Calculated properties

Task: estimate the vdW-DF2 result for Ta_Nb in CaNb₂Ir₂ (I4/mmm) (1 in every 10 substituted).
Answer: density of states within about 0.4 eV of the Fermi level 0.602 states/eV per atom

Task: estimate the r2SCAN+SOC result for ZrNi₂Ge₃ (I4/mmm).
Answer: density of states within about 0.4 eV of the Fermi level 0.386 states/eV per atom